DFT results

[PET-OMat-S (machine-learned potential)] Mn4SSe3 in No. 38 (remark: not the ground state; without LO-TO splitting): top zone-centre optical mode = 264 cm⁻¹
[SevenNet-l3i5 (machine-learned potential)] Ru7V in No. 187 (remark: without LO-TO splitting): top zone-centre optical mode = 235 cm⁻¹
[PET-OMat-S (machine-learned potential)] Fe2Mn3Ni2Pt in No. 160 (remark: without LO-TO splitting): top zone-centre optical mode = 268 cm⁻¹
[PBEsol] BaGa2InZn in No. 44 (remark: without LO-TO splitting): top zone-centre optical mode = 191 cm⁻¹
[PET-OMAD-S (machine-learned potential)] Cd4Se5Zn in No. 82 (remark: without LO-TO splitting): top zone-centre optical mode = 205 cm⁻¹
[PET-OMAD-S (machine-learned potential)] CuInSn in No. 99 (remark: without LO-TO splitting): top zone-centre optical mode = 124 cm⁻¹
[PBEsol] AlCuFeTi in No. 216 (remark: without LO-TO splitting): top zone-centre optical mode = 325 cm⁻¹
[PET-OMAD-S (machine-learned potential)] Bi4Pt4Ti3 in No. 121 (remark: without LO-TO splitting): top zone-centre optical mode = 245 cm⁻¹
[SevenNet-0 (machine-learned potential)] Ag2Se3Si in No. 36 (remark: without LO-TO splitting): top zone-centre optical mode = 445 cm⁻¹
[PBEsol] Eu2Pd2Ag in C2/c (remark: without LO-TO splitting): top zone-centre optical mode = 187 cm⁻¹
[PET-OMat-S (machine-learned potential)] Co2S2SeSn in No. 12 (remark: without LO-TO splitting): top zone-centre optical mode = 337 cm⁻¹
[PBEsol] Hf2LaMg3 in No. 123 (remark: without LO-TO splitting): top zone-centre optical mode = 254 cm⁻¹